Computed values

When Hf6C3O2N (C2/m) is calculated with r²SCAN, the magnitude of the N quadrupole coupling constant is 0.413 MHz and the N NQR frequency ν_NQR (highest line) is 0.336 MHz. When monoclinic Sr₂Pd₂Bi intermetallic (#15) is calculated with r2SCAN+rVV10, the magnitude of the Pd quadrupole coupling constant is 227 MHz, the Pd NQR frequency ν_NQR (highest line) is 65.8 MHz, the EFG tensor eigenvalue V_zz for Bi is 30.0 ×10²¹ V/m², the EFG asymmetry parameter η at the Bi site is 0.32, the magnitude of the Bi quadrupole coupling constant is 306 MHz and the Bi NQR frequency ν_NQR (highest line) is 50.6 MHz. When monoclinic Au₃BrCl₂Cs₆ (#12) is calculated with r2SCAN+rVV10, the magnitude of the Cl quadrupole coupling constant is 0.232 MHz and the Cl NQR frequency ν_NQR (highest line) is 0.119 MHz. When tetragonal CaF₄La₂S₂ (#139) is calculated with r²SCAN, the magnitude of the La quadrupole coupling constant is 15.1 MHz, the La NQR frequency ν_NQR (highest line) is 3.24 MHz, the EFG tensor eigenvalue V_zz for S is -2.11 ×10²¹ V/m², the EFG asymmetry parameter η at the S site is 0.00, the magnitude of the S quadrupole coupling constant is 3.53 MHz and the S NQR frequency ν_NQR (highest line) is 1.77 MHz. We ran r²SCAN on tetragonal LiGdCr₂O₈ (lithium gadolinium chromium oxide) (#119) and found that its magnitude of the Gd quadrupole coupling constant is 203 MHz and its Gd NQR frequency ν_NQR (highest line) is 102 MHz. We ran r²SCAN on tetragonal LaMgSn intermetallic (#129) and found that its magnitude of the Mg quadrupole coupling constant is 2.65 MHz, its Mg NQR frequency ν_NQR (highest line) is 0.794 MHz, its EFG tensor eigenvalue V_zz for Sn is 8.04 ×10²¹ V/m² and its EFG asymmetry parameter η at the Sn site is 0.00. We ran r2SCAN+rVV10 on triclinic C₁₃H₉BCl₃N (#2) and found that its magnitude of the N quadrupole coupling constant is 2.05 MHz and its N NQR frequency ν_NQR (highest line) is 1.94 MHz. When Li2AgVS4 (P-42m) is calculated with r2SCAN+rVV10, the magnitude of the S quadrupole coupling constant is 6.57 MHz and the S NQR frequency ν_NQR (highest line) is 3.64 MHz. We ran r2SCAN+rVV10 on monoclinic Na₂Sc₂ZrSe₆ (sodium scandium zirconium selenide) (#12) and found that its magnitude of the Sc quadrupole coupling constant is 2.12 MHz, its Sc NQR frequency ν_NQR (highest line) is 0.426 MHz, its EFG tensor eigenvalue V_zz for Zr is -1.06 ×10²¹ V/m², its EFG asymmetry parameter η at the Zr site is 0.55, its magnitude of the Zr quadrupole coupling constant is 4.50 MHz and its Zr NQR frequency ν_NQR (highest line) is 1.28 MHz. When ThHf2N4 (Cmcm) is calculated with r²SCAN, the magnitude of the Hf quadrupole coupling constant is 1149 MHz and the Hf NQR frequency ν_NQR (highest line) is 238 MHz. When trigonal caesium gadolinium sulfate (#147) is calculated with r²SCAN, the magnitude of the Gd quadrupole coupling constant is 130 MHz, the Gd NQR frequency ν_NQR (highest line) is 65.0 MHz, the EFG tensor eigenvalue V_zz for S is -3.00 ×10²¹ V/m², the EFG asymmetry parameter η at the S site is 0.00, the magnitude of the S quadrupole coupling constant is 5.04 MHz and the S NQR frequency ν_NQR (highest line) is 2.52 MHz. We ran r²SCAN on tetragonal zinc titanium nitride (#122) and found that its magnitude of the Ti quadrupole coupling constant is 7.98 MHz, its Ti NQR frequency ν_NQR (highest line) is 1.71 MHz, its EFG tensor eigenvalue V_zz for N is -2.45 ×10²¹ V/m², its EFG asymmetry parameter η at the N site is 0.52, its magnitude of the N quadrupole coupling constant is 1.21 MHz and its N NQR frequency ν_NQR (highest line) is 1.07 MHz.